Q: What does MACE-MPA-0 (machine-learned potential) give for hexagonal Lu2Si3O9 (#193)?
A: The shear modulus (Hill average) is 49.95 GPa, the Young's modulus (Hill average) is 133.6 GPa, the Poisson's ratio (Hill average) is 0.337, the longitudinal speed of sound in a polycrystal is 6.221 km/s, the transverse speed of sound in a polycrystal is 3.083 km/s and the elastic Debye temperature is 437.6 K.

Task: estimate the MACE-MPA-0 (machine-learned potential) result for hexagonal KCo2Zn9 (#191).
Answer: shear modulus (Hill average) 16.65 GPa, Young's modulus (Hill average) 43.41 GPa, elastic constant C11 63.60 GPa, elastic constant C12 39.14 GPa, elastic constant C13 26.06 GPa and elastic constant C33 39.69 GPa